CoAl3 (Pm-3m), +3% uniaxial strain along [111], other dimensions held
functional: r²SCAN
lowest optical phonon at the zone centre (negative if imaginary): 114.8 cm⁻¹

MgO6Zn5 (Cm, #8)
functional: rigid-ion Morse (force field)
remark: without LO-TO splitting
highest zone-center phonon: 678 cm-1

NbP (P-6m2, #187), in the MoP lattice
functional: GGA-PBEsol
elastic constant C13: 257.9 GPa
elastic constant C33: 553.2 GPa
elastic constant C44: 267.6 GPa
Poisson's ratio (Hill average): 0.301
longitudinal speed of sound in a polycrystal: 8.036 km/s
transverse speed of sound in a polycrystal: 4.284 km/s

CaP4Pd4Ta (C2/m, #12)
functional: PW91+SOC
density of states within about 0.2 eV of the Fermi level: 0.257 states/eV per atom

beta-MnO2 (P4_2/mnm, #136)
functional: LDA
remark: not the ground state; doubtful: the average over energy may be far from the value at the Fermi level itself, and can even change the other way
density of states within about 0.2 eV of the Fermi level: 0.251 states/eV per atom
spin polarisation near the Fermi level: 91.42 %

CGe2Si (P-6m2, #187), at 2 GPa
functional: rVV10
change in volume: -8.855 %

MoNiPt (Imm2, #44), -2% uniaxial deformation along [001]
functional: SevenNet-0 (machine-learned potential)
volume: 13.9 Å³/atom

ordered AlSb0.75P0.25 (P-43m, #215), +3% uniaxial deformation along [111]
functional: WC
volume: 27.7 Å³/atom

Al3SiTiZr3 (Pm, #6)
functional: PW91
remark: doubtful
density of states at the Fermi level: 0.628 states/eV per atom

InCu3O2 (Cmme)
functional: HSE
computed band gap: 0.00 eV

MoS2Se2Ta (P3m1, #156), at 4.5 GPa
functional: PBE+D3(BJ)
volume: 18.0 Å³/atom

Mn3NiO8Si2 (Imma, #74)
functional: PBE+U
largest spin moment on one atom: 4.630 μB

ordered Mg0.5Zn0.5O (P3m1, #156), -1.6% uniaxial deformation along [11-20]
functional: GGA-PBE
static dielectric constant: 7.8

Pb2Sn2S3Te (Pmmm)
functional: GGA-PBE
volume: 28.1 Å³/atom

2H-CSi, (0001)-plane biaxial strain: -0.75%
functional: PBE0@PBE
computed band gap: 3.73 eV
experiment: unstrained CSi (2H, P63mc): band gap 3.2 eV

ordered Sc0.25In0.25Al0.5N (Imma, #74), Imma ordered phase, 62% dissimilar pairs
functional: rev-vdW-DF2
remark: doubtful: it includes the strain energy of another functional's geometry
energy relative to the P2/m order: 59.53 meV/atom